At the GGA-PBEsol level, WGeO4 (P4/mmm) shows an electronic density of states near the Fermi level (within about 0.2 eV) of 0.540 states/eV per atom.

At the GGA-PBEsol level, orthorhombic Zr3NiO (#63) ((001) biaxial strain, ε∥ = -3%, ε⊥ = 0) shows an electronic density of states near the Fermi level (within about 0.2 eV) of 0.623 states/eV per atom, a ΔE vs. the undeformed cell of 37.81 meV/atom and an average in-plane normal stress (+ tensile, − compressive) of -13.65 GPa.

At the LDA level, tetragonal HfTaV2Ge2 (#99) shows an electronic density of states near the Fermi level (within about 0.2 eV) of 0.395 states/eV per atom.

According to r²SCAN, tetragonal Mn2FePtPd2 (#99) (+3% [110] uniaxial strain) (remark: not the ground state) has an electronic density of states near the Fermi level (within about 0.2 eV) of 0.478 states/eV per atom, a spin polarization ratio near the Fermi energy of -53.03 %, a maximum site-projected spin moment of 4.154 μ_B, a ΔE vs. the undeformed cell of 4.127 meV/atom and a uniaxial stress (+ tensile, − compressive) of 2.456 GPa.

At the GGA-PBEsol level, monoclinic MnRh2Se4 (#12) (same cell size and shape as CoRh2Se4) shows an electronic density of states near the Fermi level (within about 0.2 eV) of 0.589 states/eV per atom, a spin polarization ratio near the Fermi energy of -7.06 % and a maximum site-projected spin moment of 2.460 μ_B.

At the BEEF-vdW level, trigonal MgHg2SSe2 (#156) (same cell size and shape as MgCd2SSe2) shows an electronic density of states near the Fermi level (within about 0.2 eV) of 0.408 states/eV per atom.

According to GGA-PBEsol, cubic LaNi4Ag (#216) (same cell size and shape as LaPt4Ag) has an electronic density of states near the Fermi level (within about 0.2 eV) of 1.264 states/eV per atom, a spin polarization ratio near the Fermi energy of -51.72 %, a C11 of 58.80 GPa, a C12 of 27.07 GPa, a C44 of -1.05 GPa and a maximum site-projected spin moment of 0.382 μ_B.

At the LDA level, Sn2S2SeTe (Cm) shows an electronic density of states near the Fermi level (within about 0.2 eV) of 0.131 states/eV per atom.

According to SOGGA, tetragonal TiPdAu (#107) (-3% [110] uniaxial strain) has an electronic density of states near the Fermi level (within about 0.2 eV) of 0.500 states/eV per atom, an average Fermi velocity of 3.742 10⁵ m/s, a ΔE vs. the undeformed cell of 12.84 meV/atom and a uniaxial stress (+ tensile, − compressive) of -8.725 GPa.

At the GGA-PBEsol level, trigonal Mg6Ir2Ag (#164) shows an electronic density of states near the Fermi level (within about 0.2 eV) of 0.424 states/eV per atom.

At the GGA-PBEsol level, monoclinic Ge2Sn3C3 (#6) (+1.5% uniaxial deformation along [100], cell otherwise fixed) shows an electronic density of states near the Fermi level (within about 0.2 eV) of 0.090 states/eV per atom, a ΔE vs. the undeformed cell of 1.738 meV/atom and a uniaxial stress (+ tensile, − compressive) of 2.292 GPa.

At the r²SCAN level, tetragonal CoAl8 (#139) shows an electronic density of states near the Fermi level (within about 0.2 eV) of 0.527 states/eV per atom.